Pt3PdSi2 (space group Amm2, No. 38), -2% (010) biaxial strain / PBEsol / DOS near EF (about ±0.4 eV): 0.181 states/eV per atom / energy relative to the unstrained structure: 7.390 meV atom⁻¹ / mean biaxial stress (tension positive): -4.340 GPa
Ti3VO8 (space group P-4m2, No. 115) / r2SCAN (remark: doubtful: the average over energy may be far from the value at the Fermi level itself, and can even change the other way) / DOS near EF (about ±0.4 eV): 0.227 states/eV per atom / spin polarisation of the electronic states near the Fermi level: 98.85 %
ordered Hf0.25Ti0.75N (space group Cmmm, No. 65), shear strain of +2.25% between the [100] and [010] directions / GFN1-xTB (tight binding) / energy relative to the unstrained structure: 1.642 meV atom⁻¹ / shearing stress: 2.481 GPa
ordered SnGe0.5Si1.5N4 (space group Pm, No. 6), +1.5% (001) biaxial strain / PBEsol / theoretical Eg^dir: 1.944 eV
ordered Mg0.25Cd0.25Zn0.5S (space group P3m1, No. 156), uniaxial strain ∥ [11-20]: +0.75% / PBE0@PBE / theoretical Eg^dir: 3.291 eV
ordered Mg2Sn0.5Si0.5O4 (space group P3m1, No. 156), uniaxial strain ∥ [0001]: +1% / revTPSS / directional harmonic mean hole mass ⟨1/mh*⟩⁻¹: 3.343 m_0 / energy relative to the unstrained structure: 0.845 meV atom⁻¹ / uniaxial stress (tension positive): 2.656 GPa
ZrPbS2Se2, nanosheet / HSE06 (remark: doubtful: this k-mesh is coarse for a metal) / E_vac − EF: 6.22 eV
W2MoS6 (space group Cm, No. 8), -1.2% (001) biaxial strain / PBE+D3(BJ) (remark: doubtful) / me*: 0.55 m_0